Relaxed structures from a DFT study of the reaction N-H* + N-B(NH2)2* → (N)2B(NH2)* + NH3 (condensation; following N-H* + BCl3 → N-BCl2* + HCl and then N-BCl2* + NH3 → N-BCl(NH2)* + HCl and then N-BCl(NH2)* + NH3 → N-B(NH2)2* + HCl; the grafted B is bonded to one NH of the surface) on β-Si3N4(0001) with 6.0 NH2 and 6.0 NH per nm²

They can include metastable forms, forms that only their symmetry keeps from distorting, and reference structures, such as a clean host or a free molecule. Many lattices were held, and may come from another functional. Learned potentials proposed many of the starting structures, and made any amorphous part.

A slab (1 B, 48 H, 71 N and 45 Si atoms), relaxed in r2SCAN+rVV10 with the first 60 atoms held:
165
Lattice="13.1581 0 0 -6.5791 11.3953 0 0 0 25" pbc="T T F"
H 10.907 0.976 6
H 6.859 1.361 6
H 1.971 1.461 6
H 4.328 4.775 6
H 0.28 5.159 6
H 8.55 5.26 6
H -2.251 8.573 6
H 6.859 8.958 6
H 1.971 9.058 6
H 4.546 1.866 6.36
H -0.657 2.727 6.36
H 9.268 3.005 6.359
H -2.033 5.664 6.36
H 5.922 6.525 6.36
H 2.69 6.803 6.359
H 4.546 9.463 6.36
H -0.657 10.323 6.36
H -3.89 10.602 6.359
N 8.772 0 7.197
Si 10.487 0.212 7.197
Si 7.731 1.378 7.197
Si 1.52 2.207 7.197
N -0.203 2.392 7.197
N 4.609 2.426 7.197
N 8.752 2.779 7.197
N 2.193 3.798 7.197
Si 3.908 4.011 7.197
Si 1.152 5.177 7.197
Si 8.099 6.006 7.197
N -1.97 6.225 7.197
N 6.376 6.19 7.197
N 2.173 6.577 7.197
N -4.386 7.597 7.197
Si -2.672 7.809 7.197
Si 7.731 8.975 7.197
Si 1.52 9.804 7.197
N -0.203 9.989 7.197
N 4.609 10.023 7.197
N -4.406 10.375 7.197
N 4.386 0 8.649
N 10.985 1.02 8.649
N 1.97 1.372 8.649
N 6.782 1.406 8.649
Si 5.059 1.591 8.649
Si -1.152 2.42 8.649
Si 9.251 3.586 8.649
N -2.193 3.798 8.649
N 4.406 4.818 8.649
N 0.203 5.205 8.649
N 8.549 5.171 8.649
Si -1.52 5.39 8.649
Si 5.427 6.218 8.649
Si 2.672 7.384 8.649
N 4.386 7.597 8.649
N -2.173 8.617 8.649
N 1.97 8.969 8.649
N 6.782 9.003 8.649
Si 5.059 9.188 8.649
Si -1.152 10.017 8.649
Si -3.908 11.183 8.649
Si 10.492 0.201 10.103
Si 7.738 1.389 10.103
Si 1.505 2.207 10.102
N -0.219 2.391 10.094
N 4.617 2.413 10.095
N 8.76 2.791 10.094
N 2.193 3.798 10.134
Si 3.914 3.998 10.101
Si 1.159 5.189 10.101
Si 8.086 6.005 10.102
N -1.961 6.213 10.094
N 6.361 6.189 10.094
N 2.182 6.59 10.092
N -4.385 7.596 10.132
Si -2.664 7.798 10.103
Si 7.739 8.986 10.101
Si 1.504 9.801 10.107
N -0.22 9.99 10.095
N 4.617 10.01 10.094
N -4.4 10.389 10.094
N 2.192 11.393 10.135
Si 2.67 7.402 11.549
N 4.382 0.001 11.643
N 10.992 1 11.557
N 1.947 1.373 11.556
N 6.794 1.425 11.559
Si 5.075 1.585 11.555
Si -1.164 2.407 11.555
Si 9.249 3.6 11.556
N -2.192 3.799 11.642
N 4.416 4.797 11.557
N 0.215 5.22 11.554
N 8.53 5.172 11.556
Si -1.506 5.386 11.554
Si 5.42 6.205 11.555
N 4.389 7.596 11.645
N -2.168 8.601 11.557
N 1.941 8.968 11.566
N 6.796 9.015 11.555
Si 5.077 9.184 11.553
Si -1.164 10.008 11.556
Si -3.914 11.197 11.555
N -0.16 2.427 12.936
N 4.552 2.443 12.94
N 8.769 2.718 12.936
N -2.019 6.25 12.934
N 6.422 6.22 12.939
N 2.207 6.489 12.922
N -0.161 10.033 12.935
N 4.562 10.048 12.932
N -4.404 10.321 12.938
Si 10.48 0.229 13.025
Si 7.729 1.364 13.019
Si 1.531 2.203 13.019
Si 3.894 4.017 13.012
Si 1.143 5.15 13.014
Si 8.119 6.007 13.019
Si -2.679 7.824 13.02
Si 7.724 8.96 13.019
Si 1.529 9.813 13.039
N 8.774 0.001 13.185
N 2.192 3.79 13.183
N -4.386 7.597 13.184
H 4.107 1.808 13.606
H 9.53 2.661 13.616
H -0.5 3.104 13.622
H -2.433 5.617 13.62
H 2.996 6.381 13.563
H 6.092 6.915 13.611
H 4.205 9.408 13.636
H -3.642 10.271 13.618
H -0.513 10.686 13.635
H 1.865 7.9 14.196
N 10.925 1.116 14.436
N 6.718 1.33 14.425
N 2.094 1.369 14.424
N 4.338 4.927 14.427
N 0.146 5.105 14.421
N 8.68 5.171 14.422
N -2.233 8.722 14.426
N 1.982 8.89 14.412
N 6.72 8.882 14.424
H 1.789 0.413 14.548
H 11.908 1.339 14.526
H 6.011 2.056 14.461
H 8.389 4.211 14.546
H 5.327 5.13 14.52
H -0.515 5.863 14.534
H -1.249 8.912 14.566
H 6.064 9.634 14.588
H 10.577 0.65 15.271
H 7.229 1.296 15.298
H 2.008 1.899 15.282
H 3.971 4.518 15.279
H 0.656 4.941 15.28
H 8.624 5.696 15.284
H -2.668 8.399 15.28
H 7.21 8.632 15.273
B 2.603 9.121 15.683
H 3.502 7.191 15.856
H 1.946 11.103 15.958
N 2.619 10.426 16.279
N 3.239 8.029 16.352
H 3.74 8.144 17.216
H 2.879 10.557 17.242

A slab (1 B, 48 H, 71 N and 45 Si atoms), relaxed in r2SCAN+rVV10 with the first 60 atoms held:
165
Lattice="13.1581 0 0 -6.5791 11.3953 0 0 0 25" pbc="T T F"
H 10.907 0.976 6
H 6.859 1.361 6
H 1.971 1.461 6
H 4.328 4.775 6
H 0.28 5.159 6
H 8.55 5.26 6
H -2.251 8.573 6
H 6.859 8.958 6
H 1.971 9.058 6
H 4.546 1.866 6.36
H -0.657 2.727 6.36
H 9.268 3.005 6.359
H -2.033 5.664 6.36
H 5.922 6.525 6.36
H 2.69 6.803 6.359
H 4.546 9.463 6.36
H -0.657 10.323 6.36
H -3.89 10.602 6.359
N 8.772 0 7.197
Si 10.487 0.212 7.197
Si 7.731 1.378 7.197
Si 1.52 2.207 7.197
N -0.203 2.392 7.197
N 4.609 2.426 7.197
N 8.752 2.779 7.197
N 2.193 3.798 7.197
Si 3.908 4.011 7.197
Si 1.152 5.177 7.197
Si 8.099 6.006 7.197
N -1.97 6.225 7.197
N 6.376 6.19 7.197
N 2.173 6.577 7.197
N -4.386 7.597 7.197
Si -2.672 7.809 7.197
Si 7.731 8.975 7.197
Si 1.52 9.804 7.197
N -0.203 9.989 7.197
N 4.609 10.023 7.197
N -4.406 10.375 7.197
N 4.386 0 8.649
N 10.985 1.02 8.649
N 1.97 1.372 8.649
N 6.782 1.406 8.649
Si 5.059 1.591 8.649
Si -1.152 2.42 8.649
Si 9.251 3.586 8.649
N -2.193 3.798 8.649
N 4.406 4.818 8.649
N 0.203 5.205 8.649
N 8.549 5.171 8.649
Si -1.52 5.39 8.649
Si 5.427 6.218 8.649
Si 2.672 7.384 8.649
N 4.386 7.597 8.649
N -2.173 8.617 8.649
N 1.97 8.969 8.649
N 6.782 9.003 8.649
Si 5.059 9.188 8.649
Si -1.152 10.017 8.649
Si -3.908 11.183 8.649
Si 10.493 0.2 10.103
Si 7.738 1.39 10.103
Si 1.505 2.207 10.102
N -0.219 2.392 10.094
N 4.617 2.413 10.094
N 8.761 2.791 10.095
N 2.193 3.798 10.134
Si 3.914 3.997 10.101
Si 1.159 5.189 10.101
Si 8.086 6.006 10.102
N -1.962 6.212 10.094
N 6.361 6.189 10.094
N 2.181 6.59 10.092
N -4.386 7.597 10.133
Si -2.665 7.798 10.102
Si 7.738 8.987 10.102
Si 1.505 9.802 10.106
N -0.219 9.988 10.093
N 4.617 10.01 10.094
N -4.4 10.389 10.094
N 2.193 11.393 10.137
N 4.384 0 11.642
N 10.993 1 11.558
N 1.947 1.373 11.556
N 6.796 1.424 11.557
Si 5.077 1.585 11.555
Si -1.164 2.41 11.554
Si 9.245 3.601 11.557
N -2.194 3.799 11.645
N 4.414 4.799 11.556
N 0.215 5.222 11.555
N 8.529 5.174 11.557
Si -1.506 5.387 11.555
Si 5.419 6.205 11.554
Si 2.67 7.4 11.551
N 4.389 7.595 11.643
N -2.168 8.6 11.556
N 1.945 8.969 11.565
N 6.795 9.019 11.557
Si 5.075 9.182 11.553
Si -1.164 10.007 11.554
Si -3.912 11.197 11.555
N -0.156 2.439 12.933
N 4.554 2.447 12.934
N 8.755 2.721 12.938
N 6.422 6.221 12.937
N -2.019 6.251 12.936
N 2.203 6.499 12.928
N -0.161 10.028 12.932
N 4.547 10.041 12.932
N -4.401 10.321 12.938
Si 10.479 0.227 13.023
Si 7.719 1.364 13.026
Si 1.535 2.207 13.017
Si 3.897 4.019 13.014
Si 1.146 5.155 13.014
Si 8.118 6.008 13.02
Si -2.68 7.825 13.02
Si 7.724 8.961 13.02
Si 1.53 9.808 13.034
N 8.771 0.002 13.196
N 2.193 3.794 13.183
N -4.386 7.598 13.184
H 4.13 1.812 13.612
H 9.504 2.681 13.631
H -0.487 3.133 13.605
H -2.434 5.618 13.621
H 2.989 6.398 13.575
H 6.088 6.91 13.613
H 4.156 9.403 13.624
H -3.639 10.269 13.616
H -0.513 10.694 13.619
H 1.865 7.917 14.26
N 10.96 1.115 14.424
N 6.704 1.308 14.414
N 2.091 1.37 14.423
H 11.938 1.381 14.438
N 4.339 4.925 14.423
N 0.146 5.103 14.421
N 8.677 5.174 14.425
N -2.234 8.725 14.426
N 1.996 8.913 14.425
N 6.716 8.891 14.422
H 1.787 0.412 14.539
H 6.02 2.038 14.549
H 5.322 5.142 14.531
H -0.515 5.858 14.549
H 8.367 4.221 14.562
H -1.25 8.916 14.566
H 6.053 9.643 14.56
H 10.708 0.648 15.288
H 7.065 0.943 15.283
H 2 1.894 15.283
H 3.951 4.55 15.28
H 0.64 4.897 15.279
H 8.625 5.709 15.282
H -2.668 8.403 15.281
H 7.204 8.669 15.28
H 2.224 11.366 15.534
B 2.267 9.261 15.791
N 2.347 10.626 16.204
H 2.609 7.269 16.451
N 2.451 8.216 16.751
H 2.508 10.918 17.151
H 2.801 8.393 17.677

A slab (1 B, 48 H, 71 N and 45 Si atoms), relaxed in r2SCAN+rVV10 with the first 60 atoms held:
165
Lattice="13.1581 0 0 -6.5791 11.3953 0 0 0 25" pbc="T T F"
H 10.907 0.976 6
H 6.859 1.361 6
H 1.971 1.461 6
H 4.328 4.775 6
H 0.28 5.159 6
H 8.55 5.26 6
H -2.251 8.573 6
H 6.859 8.958 6
H 1.971 9.058 6
H 4.546 1.866 6.36
H -0.657 2.727 6.36
H 9.268 3.005 6.359
H -2.033 5.664 6.36
H 5.922 6.525 6.36
H 2.69 6.803 6.359
H 4.546 9.463 6.36
H -0.657 10.323 6.36
H -3.89 10.602 6.359
N 8.772 0 7.197
Si 10.487 0.212 7.197
Si 7.731 1.378 7.197
Si 1.52 2.207 7.197
N -0.203 2.392 7.197
N 4.609 2.426 7.197
N 8.752 2.779 7.197
N 2.193 3.798 7.197
Si 3.908 4.011 7.197
Si 1.152 5.177 7.197
Si 8.099 6.006 7.197
N -1.97 6.225 7.197
N 6.376 6.19 7.197
N 2.173 6.577 7.197
N -4.386 7.597 7.197
Si -2.672 7.809 7.197
Si 7.731 8.975 7.197
Si 1.52 9.804 7.197
N -0.203 9.989 7.197
N 4.609 10.023 7.197
N -4.406 10.375 7.197
N 4.386 0 8.649
N 10.985 1.02 8.649
N 1.97 1.372 8.649
N 6.782 1.406 8.649
Si 5.059 1.591 8.649
Si -1.152 2.42 8.649
Si 9.251 3.586 8.649
N -2.193 3.798 8.649
N 4.406 4.818 8.649
N 0.203 5.205 8.649
N 8.549 5.171 8.649
Si -1.52 5.39 8.649
Si 5.427 6.218 8.649
Si 2.672 7.384 8.649
N 4.386 7.597 8.649
N -2.173 8.617 8.649
N 1.97 8.969 8.649
N 6.782 9.003 8.649
Si 5.059 9.188 8.649
Si -1.152 10.017 8.649
Si -3.908 11.183 8.649
Si 10.492 0.2 10.102
Si 7.738 1.385 10.102
Si 1.504 2.208 10.102
N -0.221 2.392 10.097
N 4.617 2.413 10.095
N 8.759 2.79 10.094
N 2.193 3.798 10.132
Si 3.914 3.997 10.102
Si 1.16 5.189 10.101
Si 8.087 6.012 10.099
N -1.961 6.211 10.096
N 6.361 6.189 10.094
N 2.182 6.59 10.094
N -4.385 7.6 10.13
Si -2.663 7.799 10.103
Si 7.738 8.989 10.102
Si 1.506 9.802 10.105
N -0.219 9.988 10.092
N 4.62 10.01 10.096
N -4.4 10.391 10.094
N 2.194 11.392 10.124
Si 9.243 3.607 11.547
N 4.383 0.004 11.641
N 10.988 1 11.557
N 1.949 1.376 11.557
N 6.796 1.417 11.553
Si 5.08 1.588 11.556
Si -1.166 2.403 11.559
N 4.413 4.798 11.557
N 0.216 5.218 11.557
N 8.541 5.186 11.552
Si -1.504 5.385 11.556
Si 5.417 6.204 11.554
Si 2.67 7.402 11.553
N 4.389 7.596 11.647
N -2.166 8.601 11.556
N 1.949 8.971 11.562
N 6.798 9.015 11.558
Si 5.078 9.183 11.556
Si -1.164 10.011 11.552
Si -3.912 11.2 11.555
N 10.963 3.797 11.655
N -0.157 2.422 12.94
N 4.577 2.452 12.942
N 8.715 2.745 12.924
N 6.425 6.218 12.935
N -2.014 6.252 12.939
N 2.194 6.506 12.932
N -0.16 10.034 12.927
N 4.568 10.051 12.936
N -4.401 10.323 12.938
Si 10.471 0.22 13.025
Si 7.713 1.362 13.027
Si 1.539 2.204 13.021
Si 3.904 4.019 13.02
Si 1.151 5.154 13.014
Si 8.119 6.014 13.012
Si -2.673 7.829 13.023
Si 7.726 8.962 13.022
Si 1.533 9.819 13.025
N 8.771 0.01 13.15
N 2.197 3.792 13.186
N -4.379 7.599 13.188
H 4.175 1.818 13.633
H -0.49 3.105 13.621
H -2.419 5.616 13.626
H 2.971 6.425 13.592
H 6.087 6.9 13.616
H -3.642 10.28 13.619
H -0.511 10.696 13.619
H 9.337 2.922 13.702
H 4.202 9.424 13.652
H 1.785 7.941 14.261
N 2.099 1.371 14.427
N 4.334 4.935 14.42
N 0.149 5.099 14.424
N 8.652 5.173 14.439
N -2.225 8.723 14.429
N 1.967 8.929 14.431
N 6.726 8.89 14.43
N 10.981 0.92 14.519
H 11.951 1.216 14.537
N 6.775 1.277 14.458
H 1.787 0.418 14.558
H 8.174 4.304 14.644
H 5.311 5.154 14.56
H -0.518 5.847 14.556
H -1.246 8.93 14.576
H 6.072 9.644 14.591
H 6.095 1.98 14.697
H 10.412 1.644 14.936
H 7.195 0.803 15.251
H 2.034 1.904 15.284
H 3.889 4.639 15.279
H 0.638 4.868 15.28
H 8.647 5.769 15.258
H -2.673 8.428 15.287
H 7.221 8.65 15.279
B 1.827 9.309 15.816
H 2.886 11.135 15.758
N 2.177 10.623 16.27
H 0.935 7.465 16.434
N 1.303 8.351 16.737
H 2.225 10.804 17.26
H 1.253 8.493 17.73

A slab (1 B, 48 H, 71 N and 45 Si atoms), relaxed in r2SCAN+rVV10 with the first 60 atoms held:
165
Lattice="13.1581 0 0 -6.5791 11.3953 0 0 0 25" pbc="T T F"
H 10.907 0.976 6
H 6.859 1.361 6
H 1.971 1.461 6
H 4.328 4.775 6
H 0.28 5.159 6
H 8.55 5.26 6
H -2.251 8.573 6
H 6.859 8.958 6
H 1.971 9.058 6
H 4.546 1.866 6.36
H -0.657 2.727 6.36
H 9.268 3.005 6.359
H -2.033 5.664 6.36
H 5.922 6.525 6.36
H 2.69 6.803 6.359
H 4.546 9.463 6.36
H -0.657 10.323 6.36
H -3.89 10.602 6.359
N 8.772 0 7.197
Si 10.487 0.212 7.197
Si 7.731 1.378 7.197
Si 1.52 2.207 7.197
N -0.203 2.392 7.197
N 4.609 2.426 7.197
N 8.752 2.779 7.197
N 2.193 3.798 7.197
Si 3.908 4.011 7.197
Si 1.152 5.177 7.197
Si 8.099 6.006 7.197
N -1.97 6.225 7.197
N 6.376 6.19 7.197
N 2.173 6.577 7.197
N -4.386 7.597 7.197
Si -2.672 7.809 7.197
Si 7.731 8.975 7.197
Si 1.52 9.804 7.197
N -0.203 9.989 7.197
N 4.609 10.023 7.197
N -4.406 10.375 7.197
N 4.386 0 8.649
N 10.985 1.02 8.649
N 1.97 1.372 8.649
N 6.782 1.406 8.649
Si 5.059 1.591 8.649
Si -1.152 2.42 8.649
Si 9.251 3.586 8.649
N -2.193 3.798 8.649
N 4.406 4.818 8.649
N 0.203 5.205 8.649
N 8.549 5.171 8.649
Si -1.52 5.39 8.649
Si 5.427 6.218 8.649
Si 2.672 7.384 8.649
N 4.386 7.597 8.649
N -2.173 8.617 8.649
N 1.97 8.969 8.649
N 6.782 9.003 8.649
Si 5.059 9.188 8.649
Si -1.152 10.017 8.649
Si -3.908 11.183 8.649
Si 10.493 0.2 10.103
Si 7.738 1.39 10.103
Si 1.505 2.208 10.101
N -0.219 2.392 10.093
N 4.617 2.413 10.094
N 8.761 2.791 10.094
N 2.193 3.798 10.133
Si 3.914 3.997 10.101
Si 1.159 5.189 10.101
Si 8.086 6.006 10.102
N -1.962 6.212 10.094
N 6.361 6.189 10.093
N 2.181 6.59 10.092
N -4.386 7.597 10.133
Si -2.665 7.798 10.102
Si 7.738 8.988 10.102
Si 1.505 9.802 10.106
N -0.219 9.989 10.093
N 4.617 10.01 10.095
N -4.4 10.389 10.094
N 2.193 11.394 10.138
N 4.384 0.001 11.641
N 10.994 1 11.559
N 1.947 1.374 11.556
N 6.796 1.424 11.556
Si 5.077 1.585 11.554
Si -1.164 2.41 11.553
Si 9.245 3.601 11.557
N -2.194 3.799 11.645
N 4.414 4.799 11.555
N 0.216 5.222 11.555
N 8.53 5.174 11.557
Si -1.506 5.387 11.555
Si 5.419 6.204 11.554
Si 2.671 7.4 11.551
N 4.388 7.594 11.642
N -2.168 8.6 11.556
N 1.945 8.969 11.565
N 6.795 9.019 11.557
Si 5.075 9.182 11.554
Si -1.165 10.007 11.552
Si -3.913 11.198 11.555
N -0.156 2.439 12.932
N 4.554 2.447 12.933
N 8.756 2.721 12.938
N 6.423 6.222 12.937
N -2.018 6.251 12.936
N 2.202 6.501 12.929
N -0.161 10.03 12.93
N 4.546 10.04 12.932
N -4.401 10.321 12.938
Si 10.48 0.226 13.023
Si 7.719 1.365 13.025
Si 1.536 2.208 13.017
Si 3.898 4.019 13.014
Si 1.147 5.156 13.015
Si 8.118 6.008 13.02
Si -2.679 7.825 13.02
Si 7.725 8.961 13.019
Si 1.529 9.809 13.033
N 8.771 0.002 13.196
N 2.194 3.795 13.184
N -4.385 7.598 13.185
H 4.133 1.813 13.613
H 9.504 2.682 13.631
H -0.486 3.134 13.604
H -2.432 5.618 13.621
H 2.987 6.404 13.578
H 6.087 6.909 13.614
H 4.16 9.403 13.627
H -3.638 10.27 13.615
H -0.515 10.695 13.618
H 1.846 7.92 14.268
N 10.963 1.113 14.424
N 6.705 1.309 14.414
N 2.092 1.37 14.422
H 11.941 1.38 14.434
N 4.34 4.926 14.422
N 0.148 5.103 14.421
N 8.676 5.174 14.425
N -2.232 8.724 14.426
N 1.985 8.915 14.429
N 6.718 8.892 14.423
H 1.787 0.412 14.538
H 5.322 5.142 14.534
H 6.023 2.04 14.552
H 8.365 4.221 14.562
H -0.513 5.857 14.558
H -1.249 8.914 14.567
H 6.057 9.645 14.564
H 10.715 0.644 15.29
H 7.068 0.94 15.28
H 2.001 1.894 15.283
H 3.943 4.563 15.28
H 0.634 4.877 15.278
H 8.625 5.709 15.282
H -2.669 8.403 15.28
H 7.208 8.668 15.279
H 2.239 11.373 15.517
B 2.198 9.274 15.802
N 2.348 10.639 16.197
H 2.346 7.277 16.521
N 2.261 8.242 16.791
H 2.388 10.941 17.154
H 2.586 8.414 17.727

A slab (1 B, 48 H, 71 N and 45 Si atoms), relaxed in r2SCAN+rVV10 with the first 60 atoms held:
165
Lattice="13.1581 0 0 -6.5791 11.3953 0 0 0 25" pbc="T T F"
H 10.907 0.976 6
H 6.859 1.361 6
H 1.971 1.461 6
H 4.328 4.775 6
H 0.28 5.159 6
H 8.55 5.26 6
H -2.251 8.573 6
H 6.859 8.958 6
H 1.971 9.058 6
H 4.546 1.866 6.36
H -0.657 2.727 6.36
H 9.268 3.005 6.359
H -2.033 5.664 6.36
H 5.922 6.525 6.36
H 2.69 6.803 6.359
H 4.546 9.463 6.36
H -0.657 10.323 6.36
H -3.89 10.602 6.359
N 8.772 0 7.197
Si 10.487 0.212 7.197
Si 7.731 1.378 7.197
Si 1.52 2.207 7.197
N -0.203 2.392 7.197
N 4.609 2.426 7.197
N 8.752 2.779 7.197
N 2.193 3.798 7.197
Si 3.908 4.011 7.197
Si 1.152 5.177 7.197
Si 8.099 6.006 7.197
N -1.97 6.225 7.197
N 6.376 6.19 7.197
N 2.173 6.577 7.197
N -4.386 7.597 7.197
Si -2.672 7.809 7.197
Si 7.731 8.975 7.197
Si 1.52 9.804 7.197
N -0.203 9.989 7.197
N 4.609 10.023 7.197
N -4.406 10.375 7.197
N 4.386 0 8.649
N 10.985 1.02 8.649
N 1.97 1.372 8.649
N 6.782 1.406 8.649
Si 5.059 1.591 8.649
Si -1.152 2.42 8.649
Si 9.251 3.586 8.649
N -2.193 3.798 8.649
N 4.406 4.818 8.649
N 0.203 5.205 8.649
N 8.549 5.171 8.649
Si -1.52 5.39 8.649
Si 5.427 6.218 8.649
Si 2.672 7.384 8.649
N 4.386 7.597 8.649
N -2.173 8.617 8.649
N 1.97 8.969 8.649
N 6.782 9.003 8.649
Si 5.059 9.188 8.649
Si -1.152 10.017 8.649
Si -3.908 11.183 8.649
N 8.774 0.002 10.129
Si 10.495 0.203 10.103
Si 7.738 1.39 10.1
Si 1.504 2.209 10.099
N -0.221 2.385 10.095
N 4.621 2.421 10.092
N 8.758 2.792 10.094
N 2.192 3.797 10.124
Si 3.91 4.002 10.102
Si 1.154 5.182 10.099
Si 8.085 6.007 10.101
N -1.963 6.211 10.094
N 6.36 6.189 10.095
N 2.18 6.586 10.1
N -4.385 7.597 10.133
Si -2.664 7.797 10.1
Si 7.739 8.987 10.102
Si 1.512 9.806 10.109
N -0.215 9.989 10.094
N 4.617 10.012 10.096
N -4.4 10.391 10.094
N 0.203 5.166 11.541
Si -1.506 5.374 11.549
Si -1.169 10.018 11.546
Si -3.912 11.208 11.55
N 4.384 0.013 11.637
N 10.992 0.999 11.56
N 1.952 1.383 11.554
N 6.796 1.422 11.555
Si 5.075 1.6 11.553
Si -1.161 2.406 11.559
Si 9.244 3.598 11.555
N 4.391 4.817 11.554
N 8.533 5.173 11.553
Si 5.41 6.211 11.554
Si 2.663 7.399 11.56
N 4.385 7.601 11.634
N -2.162 8.603 11.553
N 1.962 8.986 11.577
N 6.798 9.014 11.559
Si 5.076 9.183 11.554
N 10.959 3.791 11.65
N -0.155 2.419 12.944
N 4.566 2.471 12.93
N 8.754 2.726 12.941
N -2.013 6.247 12.931
N 6.426 6.217 12.928
N 2.108 6.563 12.935
N 4.573 10.045 12.939
N -0.179 10.056 12.936
N -4.392 10.326 12.928
Si 10.483 0.218 13.022
Si 7.729 1.362 13.013
Si 1.544 2.224 13.013
Si 3.899 4.048 13.03
Si 1.136 5.17 13.009
Si 8.117 6.008 13.012
Si -2.679 7.82 13.008
Si 7.74 8.964 13.011
Si 1.511 9.818 13.031
N 2.194 3.818 13.171
N -4.381 7.593 13.172
N 2.199 11.393 13.167
H 4.155 1.842 13.621
H 9.517 2.672 13.618
H -0.493 3.104 13.622
H -2.44 5.614 13.609
H 6.063 6.84 13.647
H -3.636 10.278 13.612
H -0.495 10.788 13.576
H 1.909 7.217 13.696
H 4.387 9.414 13.722
N 10.917 1.108 14.437
N 6.725 1.283 14.421
N 2.116 1.391 14.416
N 4.393 4.893 14.443
N 0.146 5.12 14.424
N 8.676 5.179 14.422
N -2.25 8.731 14.414
H 1.806 0.436 14.538
H -0.539 5.857 14.531
H 3.879 7.276 14.502
N 1.695 8.939 14.532
N 6.794 8.929 14.462
H -1.289 9.036 14.477
H 11.897 1.331 14.56
H 6.061 2.034 14.555
H 8.377 4.222 14.552
H 6.186 9.723 14.619
H 5.379 4.955 14.652
H 0.78 8.984 14.969
N 3.889 8.006 15.206
H 10.504 0.752 15.29
H 7.234 1.078 15.271
H 2.046 1.919 15.275
H 3.83 4.76 15.27
H 0.659 4.963 15.282
H 8.617 5.713 15.279
H -2.588 8.355 15.29
H 7.378 8.771 15.275
B 2.737 8.762 15.529
H 4.704 7.958 15.795
N 2.587 9.347 16.822
H 1.845 9.988 17.04
H 3.147 9.09 17.616

A slab (1 B, 48 H, 71 N and 45 Si atoms), relaxed in r2SCAN+rVV10 with the first 60 atoms held:
165
Lattice="13.1581 0 0 -6.5791 11.3953 0 0 0 25" pbc="T T F"
H 10.907 0.976 6
H 6.859 1.361 6
H 1.971 1.461 6
H 4.328 4.775 6
H 0.28 5.159 6
H 8.55 5.26 6
H -2.251 8.573 6
H 6.859 8.958 6
H 1.971 9.058 6
H 4.546 1.866 6.36
H -0.657 2.727 6.36
H 9.268 3.005 6.359
H -2.033 5.664 6.36
H 5.922 6.525 6.36
H 2.69 6.803 6.359
H 4.546 9.463 6.36
H -0.657 10.323 6.36
H -3.89 10.602 6.359
N 8.772 0 7.197
Si 10.487 0.212 7.197
Si 7.731 1.378 7.197
Si 1.52 2.207 7.197
N -0.203 2.392 7.197
N 4.609 2.426 7.197
N 8.752 2.779 7.197
N 2.193 3.798 7.197
Si 3.908 4.011 7.197
Si 1.152 5.177 7.197
Si 8.099 6.006 7.197
N -1.97 6.225 7.197
N 6.376 6.19 7.197
N 2.173 6.577 7.197
N -4.386 7.597 7.197
Si -2.672 7.809 7.197
Si 7.731 8.975 7.197
Si 1.52 9.804 7.197
N -0.203 9.989 7.197
N 4.609 10.023 7.197
N -4.406 10.375 7.197
N 4.386 0 8.649
N 10.985 1.02 8.649
N 1.97 1.372 8.649
N 6.782 1.406 8.649
Si 5.059 1.591 8.649
Si -1.152 2.42 8.649
Si 9.251 3.586 8.649
N -2.193 3.798 8.649
N 4.406 4.818 8.649
N 0.203 5.205 8.649
N 8.549 5.171 8.649
Si -1.52 5.39 8.649
Si 5.427 6.218 8.649
Si 2.672 7.384 8.649
N 4.386 7.597 8.649
N -2.173 8.617 8.649
N 1.97 8.969 8.649
N 6.782 9.003 8.649
Si 5.059 9.188 8.649
Si -1.152 10.017 8.649
Si -3.908 11.183 8.649
N 8.772 0.004 10.125
Si 10.499 0.203 10.108
Si 7.74 1.392 10.1
Si 1.504 2.204 10.1
N -0.217 2.391 10.092
N 4.621 2.418 10.096
N 8.753 2.798 10.094
N 2.195 3.793 10.129
Si 3.911 4.001 10.101
Si 1.151 5.174 10.096
Si 8.091 6.01 10.1
N -1.963 6.216 10.092
N 6.363 6.19 10.094
N 2.182 6.575 10.091
N -4.385 7.603 10.137
Si -2.664 7.803 10.103
Si 7.727 8.99 10.109
Si 1.514 9.812 10.098
N -0.214 9.987 10.096
N 4.615 10.01 10.091
N -4.397 10.39 10.098
N 10.972 1.027 11.549
N 0.199 5.166 11.535
Si -1.511 5.378 11.546
Si 5.417 6.223 11.546
Si 2.659 7.393 11.538
N 1.961 1.376 11.556
N 6.797 1.431 11.556
Si 5.08 1.593 11.557
Si -1.171 2.407 11.551
Si 9.246 3.598 11.557
N 10.959 3.8 11.644
N 4.394 4.825 11.559
N 8.538 5.177 11.553
N -2.157 8.604 11.56
N 1.97 8.977 11.552
N 6.784 9.01 11.564
Si 5.045 9.242 11.609
Si -1.141 10.006 11.567
Si -3.9 11.198 11.557
N 4.401 0.001 11.658
N 4.382 7.602 11.654
N -0.154 2.427 12.929
N 4.557 2.467 12.935
N 6.429 6.202 12.933
N -2.014 6.251 12.931
N 2.097 6.562 12.925
N -4.382 10.32 12.944
Si 10.526 0.17 13.018
Si 7.74 1.375 13.009
Si 1.537 2.22 13.007
N 8.753 2.748 12.954
Si 3.89 4.041 13.012
Si 1.125 5.163 13.001
Si 8.13 6.005 13.014
Si -2.681 7.822 13.012
Si 7.729 8.968 13.007
Si 1.593 9.842 12.995
N -0.121 10.017 12.952
N 4.536 10.02 12.984
N 8.791 0.029 13.155
N 2.191 3.817 13.17
N -4.387 7.601 13.183
H 4.12 1.835 13.609
H 9.546 2.632 13.594
H -0.506 3.089 13.621
H -2.433 5.616 13.612
H 6.124 6.864 13.638
H 4.133 7.842 13.59
H -3.608 10.245 13.605
H -0.439 10.747 13.596
H 1.832 7.219 13.659
H 5.952 9.707 14.227
N 10.918 1.148 14.415
N 6.722 1.285 14.413
N 2.11 1.394 14.417
N 0.146 5.122 14.421
N 8.683 5.186 14.428
N -2.236 8.73 14.417
N 6.7 9.014 14.424
H 1.824 0.426 14.503
H 11.905 1.334 14.539
H 6.03 2.017 14.515
H 8.441 4.212 14.542
N 4.402 4.857 14.487
H -0.539 5.854 14.546
H -1.257 8.972 14.498
N 1.912 8.983 14.518
H 5.417 4.878 14.562
N 4.141 7.746 14.626
H 4.044 6.709 14.774
H 5.108 8.056 14.861
H 1.167 9.282 15.143
B 3.089 8.648 15.238
H 10.538 0.736 15.261
H 7.24 1.15 15.272
H 1.963 1.899 15.281
H 4.029 4.339 15.279
H 0.645 4.916 15.276
H 8.622 5.712 15.289
H -2.612 8.373 15.286
H 7.229 9.27 15.252
N 3.295 8.976 16.593
H 4.087 8.66 17.124
H 2.693 9.602 17.1
